We ran DFT-PBEsol on Pt2Si in I4/mmm (in shear on (011) along [100], other stresses relaxed) and found that its Cauchy shear stress at 1.4% shear strain is 1.56 GPa, its Cauchy shear stress at 3.5% shear strain is 3.87 GPa, its Cauchy shear stress at 5.2% shear strain is 5.81 GPa, its Cauchy shear stress at 6.1% shear strain is 6.76 GPa, its Cauchy shear stress at 7% shear strain is 7.71 GPa and its Cauchy shear stress at 7.9% shear strain is 8.53 GPa.